Simulation summary

r2SCAN+rVV10 predicts that tetragonal hafnium oxide (101) on top of AlInN2 (010) [wurtzite (10-10)], fit 2 has an interface separation energy of 1.61 J/m^2, a shortest interfacial contact distance of 2.14 Å and an interface dipole Δ of 0.749 eV. r2SCAN+rVV10 predicts that titanium (10-11) on top of ScPd3 (100), fit 3 has an interface separation energy of 4.87 J/m^2, a shortest interfacial contact distance of 2.48 Å and a contact potential Vc of -0.799 eV. r2SCAN+rVV10 predicts that barium peroxide (001) on top of ZrGeTe4 (010) has an interface separation energy of 0.212 J/m^2, a shortest interfacial contact distance of 2.86 Å and an interface dipole Δ of -0.322 eV. r2SCAN+rVV10 predicts that magnesium diboride (0001) on top of Cu3Al (100) has an interface separation energy of 3.84 J/m^2, a shortest interfacial contact distance of 2.05 Å and a contact potential Vc of 1.08 eV. r2SCAN+rVV10 predicts that pentatungsten trisilicide (101) on top of Ti2AlC (0001) has an interface separation energy of 4.63 J/m^2, a shortest interfacial contact distance of 2.47 Å and a contact potential Vc of 0.00186 eV. r2SCAN+rVV10 predicts that indium (001) on top of iridium (111) has an interface separation energy of 3.03 J/m^2, a shortest interfacial contact distance of 2.68 Å and a contact potential Vc of -1.59 eV. r2SCAN+rVV10 gives I4/mcm Ta2B(101) on P-3m1 TiSe2(0001) an interface separation energy of 2.07 J/m^2, a shortest interfacial contact distance of 2.49 Å and a contact potential Vc of -1.85 eV. r2SCAN+rVV10 predicts that zinc antimonate (101) on top of beryllium silicon nitride (010) has an interface separation energy of 2.53 J/m^2, a shortest interfacial contact distance of 1.63 Å and an interface dipole Δ of 0.906 eV. r2SCAN+rVV10 gives aluminum (111) on top of Co2MnSn (111) an interface separation energy of 4.51 J/m^2, a shortest interfacial contact distance of 2.27 Å and a contact potential Vc of -0.0151 eV. r2SCAN+rVV10 predicts that R-3m PtCoO2(0001) on P4/mmm FeNi(101) has an interface separation energy of 5.98 J/m^2, a shortest interfacial contact distance of 2.37 Å and a contact potential Vc of -0.00458 eV. r2SCAN+rVV10 gives aluminum (110) on top of barium hydride (001), fit 3 (remark: this method failed a lab check: work of separation) an interface separation energy of 0.758 J/m^2. r2SCAN+rVV10 gives the hafnium carbide (001)/magnesium (0001) interface a work of interfacial separation per unit area of 1.64 J/m^2, a W_adh (upper limit 2 × metal surface energy) of 1.33 J/m^2, a contact angle of 0 degrees and a metal–substrate distance of 2.37 Å. r2SCAN+rVV10 gives Ta6S (001) on top of nickel monosilicide (111) an interface separation energy of 4.91 J/m^2, a shortest interfacial contact distance of 2.44 Å and a contact potential Vc of -0.810 eV. r2SCAN+rVV10 predicts that sodium (100) on top of palladium (100) has an interface separation energy of 1.94 J/m^2, a shortest interfacial contact distance of 2.70 Å and a contact potential Vc of -2.52 eV. r2SCAN+rVV10 predicts that P63/m Ti3Se4(10-10) on Cmc21 ZrGeTe4(010) (remark: this method failed a lab check: work of separation) has an interface separation energy of 0.830 J/m^2. r2SCAN+rVV10 gives the polar orthorhombic hafnia-structured hafnium oxide (110)/copper (111) interface (remark: this method failed a lab check: a work of adhesion's change between two substrates) a work of interfacial separation per unit area of 1.30 J/m^2, a W_adh (upper limit 2 × metal surface energy) of 1.30 J/m^2 and a contact angle of 107 degrees. r2SCAN+rVV10 gives Sr3GaN3 (0001) on top of cadmium fluoride (111) an interface separation energy of 1.55 J/m^2, a shortest interfacial contact distance of 2.22 Å and an interface dipole Δ of -2.19 eV. r2SCAN+rVV10 gives lutetium niobate (010) on top of barium sulfide (100), fit 2 an interface separation energy of 0.507 J/m^2, a shortest interfacial contact distance of 2.57 Å and an interface dipole Δ of 0.844 eV. r2SCAN+rVV10 gives magnesium oxide (100) on top of sodium fluoride (100) an interface separation energy of 0.296 J/m^2, a shortest interfacial contact distance of 2.53 Å and an interface dipole Δ of 0.563 eV. r2SCAN+rVV10 gives zirconium nitride (100) on top of titanium dioxide (100) [P4_2/mnm] (remark: this method failed a lab check: work of separation) an interface separation energy of 1.69 J/m^2. r2SCAN+rVV10 gives yttrium fluoride (101) on top of barium hexafluorotitanate (10-10) an interface separation energy of 0.403 J/m^2, a shortest interfacial contact distance of 2.44 Å and an interface dipole Δ of 0.600 eV. r2SCAN+rVV10 predicts that Fm-3m Ag(110) on Pnma CaZrO3(001), fit 2 (remark: this method failed a lab check: work of separation) has an interface separation energy of 0.901 J/m^2. r2SCAN+rVV10 predicts that Fm-3m TiC(100) on F-43m CdS(110) (remark: this method failed a lab check: work of separation) has an interface separation energy of 0.633 J/m^2. r2SCAN+rVV10 gives Im-3m Mo(100) on P4/nmm BaHBr(001) (remark: this method failed a lab check: work of separation) an interface separation energy of 0.901 J/m^2. r2SCAN+rVV10 gives CdZnTe2 (100) [zincblende (110)] on top of HfPdSn (110) an interface separation energy of 1.89 J/m^2, a shortest interfacial contact distance of 2.62 Å and an interface dipole Δ of -0.267 eV. r2SCAN+rVV10 gives the Zr-ended zirconium tin carbide (0001)/indium (101) interface a work of interfacial separation per unit area of 3.03 J/m^2, a W_adh (upper limit 2 × metal surface energy) of 1.03 J/m^2, a contact angle of 0 degrees and a metal–substrate distance of 2.43 Å. r2SCAN+rVV10 gives titanium digermanide (010) on top of ScPt3 (111), fit 2 an interface separation energy of 3.20 J/m^2, a shortest interfacial contact distance of 2.38 Å and a contact potential Vc of -0.240 eV. r2SCAN+rVV10 gives Pm-3m YMg(100) on P-4m2 AlInAs2(100) [zincblende (110)], fit 2 (remark: this method failed a lab check: work of separation) an interface separation energy of 2.31 J/m^2. r2SCAN+rVV10 gives calcium sulfide (100) on top of molybdenum diselenide (0001) an interface separation energy of 0.349 J/m^2, a shortest interfacial contact distance of 3.58 Å and an interface dipole Δ of -0.0933 eV. r2SCAN+rVV10 gives platinum manganese (101) on top of La4Ti3O12 (01-12), fit 2 (remark: this method failed a lab check: work of separation) an interface separation energy of 1.28 J/m^2. r2SCAN+rVV10 predicts that Nb2AlC (0001) on top of In4Sn3O12 (001) (remark: this method failed a lab check: work of separation) has an interface separation energy of 3.84 J/m^2. r2SCAN+rVV10 predicts that niobium (110) on top of PrHg (110), fit 2 has an interface separation energy of 2.62 J/m^2, a shortest interfacial contact distance of 2.81 Å and a contact potential Vc of 1.36 eV.